Simulation summary

* adsorbate-free α-quartz SiO₂(0001) closed by ≡Si-O-Si≡ bridges, band of the rock of CH3 bonded to N (mixed with the antisymmetric N-C stretch of CH3 bonded to N; the 4th highest in wavenumber of 4 such; one mode per cell) at the reacting site after the step SiMe3(NMe2) → SiMe3* + NMe2*, supercell cross-section 1.4 nm²: r2SCAN+rVV10 (remark: not checked against measurements; the product may have lower forms) infrared intensity (per cell, field normal to the surface) 0.2 km/mol
* otherwise hydrogen-terminated Si(111) surface, band of the bend of GeH bonded to three Si (2 modes per cell) at the reacting site before the step Cl* + H* → HCl(g) (at two neighbouring top atoms (Ge-Cl and Ge-H)), supercell cross-section 1.2 nm²: PBEsol (remark: not checked against measurements; rough, from few k-points) infrared intensity (per cell, summed over both in-plane directions) 600 km/mol
* β-Si₃N₄(10-10) with NH₂ and NH coverages of 4.5 and 4.5 nm⁻², band of the symmetric N-H stretch of NH2 bonded to Si (one mode per cell) at the reacting site after the step N-H* + Hf(NMe2)4 → N-Hf(NMe2)3* + HNMe2, supercell cross-section 1.3 nm²: rev-vdW-DF2 (remark: not checked against measurements; the product may have lower forms) infrared intensity (per cell, field normal to the surface) 3.8 km/mol
* (0001)-oriented α-Al₂O₃ with a hydroxylated surface (15.3 bridging OH sites/nm²), band of the O-H stretch of OH bonded to two Al (3 modes per cell) at the reacting site after the step O-H* + (O)2MoF4* → (O)3MoF3* + HF (earlier: MoF6 binds at O-H and loses F as HF, then the grafted group loses F as HF to another O-H), supercell cross-section 1.4 nm²: rev-vdW-DF2 (remark: not checked against measurements; the product may have lower forms) infrared intensity (per cell, field normal to the surface) 35 km/mol
* bare Mo(110), band of the Si-C stretch of CH3 bonded to Si (one mode per cell) at the reacting site after the step SiMe3(NMe2) → SiMe3* + NMe2*, 1.1 nm² cell: rev-vdW-DF2 (remark: not checked against measurements; the product may have lower forms) infrared intensity (per cell, field normal to the surface) 2.1 km/mol
* amorphous InGaZnO4 with 6.9 OH per nm², band of the rock of CH3 bonded to Al (the higher in wavenumber of 2 such; 2 modes per cell) at the reacting site after the step O-H* + AlMe3 → O-AlMe2* + CH4, 1.2 nm² cell: PBEsol (remark: not checked against measurements; one small patch, and a learned potential made the glass; the product may have lower forms) infrared intensity (per cell, field normal to the surface) 25 km/mol
* hydroxylated hexagonal La2O3(0001), with 10.0 OH per nm², band of the O-H stretch of weakly hydrogen-bonded OH bonded to three La (the higher in wavenumber of 2 such; 2 modes per cell) at the reacting site before the step O-H* + HfCl4 → O-HfCl3* + HCl, 1.2 nm² cell: rev-vdW-DF2 (remark: not checked against measurements; one of several forms of this termination) infrared intensity (per cell, field normal to the surface) 10 km/mol
* hydroxylated m-HfO₂(001) with 7.6 bridging OH/nm², band of the bend of OH bonded to two Hf (the 3rd highest in wavenumber of 5 such; 3 modes per cell) at the reacting site before the step O-H* + HfCl4 → O-HfCl3* + HCl, supercell cross-section 1.1 nm²: r2SCAN+rVV10 (remark: not checked against measurements; less sure, as it couples to atoms that were held) infrared intensity (per cell, field normal to the surface) 65 km/mol
* otherwise clean Si0.75Ge0.25(001)-2×1, band of the Si-H stretch of SiH bonded to three Si (one mode per cell) at the reacting site before the step H* + H* → H2(g) (at the two atoms of one dimer (Si-H and Si-H)), supercell cross-section 2.4 nm²: rev-vdW-DF2 (remark: not checked against measurements) infrared intensity (per cell, field normal to the surface) 21 km/mol
* hydroxylated m-ZrO₂(001) with 7.5 bridging OH/nm², band of the bend of OH bonded to Hf and two Zr (the lower in wavenumber of 2 such; one mode per cell) at the reacting site after the step O-H* + HfCl4 → O-HfCl3* + HCl, supercell cross-section 1.1 nm²: r2SCAN+rVV10 (remark: not checked against measurements; the product may have lower forms; less sure, as it couples to atoms that were held) infrared intensity (per cell, field normal to the surface) 0.0 km/mol
* AlN(10-10) fully covered with Al–NH₂ and N–H groups (one adsorbate per top-layer Al or N), band of the wag of NH2 bonded to Al (mixed with the bend of NH bonded to Al and Mo; the lower in wavenumber of 2 such; one mode per cell) at the reacting site after the step N-H* + MoO2Cl2 → N-MoO2Cl* + HCl, supercell cross-section 0.9 nm²: PBEsol (remark: not checked against measurements; the product may have lower forms; less sure, as it couples to atoms that were held; rough, from few k-points) infrared intensity (per cell, summed over both in-plane directions) 67 km/mol
* GaAs(110), with one OH on each top Ga and one H on each top As, band of the skeletal bend at Mo bonded to Cl and three O (mixed with the skeletal bend at Ga bonded to three As and O; one mode per cell) at the reacting site after the step O-H* + MoO2Cl2 → O-MoO2Cl* + HCl, 1.4 nm² cell: PBEsol (remark: not checked against measurements; the product may have lower forms; rough, from few k-points) infrared intensity (per cell, summed over both in-plane directions) 27 km/mol
* clean Si₀.₅Ge₀.₅(001) with the 2×1 reconstruction, band of the antisymmetric deformation of CH3 bonded to Si (2 modes per cell) at the reacting site after the step SiH3CH3(g) → SiH2CH3* + H* (at the two atoms of one dimer (bare Si and bare Si)), supercell cross-section 2.5 nm²: PBEsol (remark: not checked against measurements; the product may have lower forms) infrared intensity (per cell, field normal to the surface) 4.0 km/mol
* Ir(111) with no preadsorbed species, band of the bend of SiH bonded to three Ir (the higher in wavenumber of 2 such; one mode per cell) at the reacting site after the step SiH2Cl* → SiH2* + Cl* (earlier: SiH2Cl2 dissociates at its bond to Cl), supercell cross-section 1.0 nm²: r2SCAN+rVV10 (remark: not checked against measurements; one H had left the Si atom beforehand, which the equation doesn't show; the product may have lower forms) infrared intensity (per cell, field normal to the surface) 2.2 km/mol
* Ru(0001), with a quarter layer of O in hcp hollows (2×2), band of the C-H stretch of CH bonded to two C and Pt (the higher in wavenumber of 2 such; 3 modes per cell) at the reacting site after the step Pt(MeCp)Me3 → Pt(MeCp)Me2* + Me*, 1.0 nm² cell: r2SCAN+rVV10 (remark: not checked against measurements; the product may have lower forms) infrared intensity (per cell, field normal to the surface) 2.8 km/mol
* bare buckled-dimer Ge(100)-p(2×2) surface, band of the symmetric C-H stretch of CH3 bonded to N (the lower in wavenumber of 2 such; one mode per cell) at the reacting site after the step Hf(NEtMe)4 → Hf(NEtMe)3* + NEtMe*, supercell cross-section 1.3 nm²: PBEsol (remark: not checked against measurements; another conformer than in r2SCAN+rVV10; the product may have lower forms) infrared intensity (per cell, field normal to the surface) 40 km/mol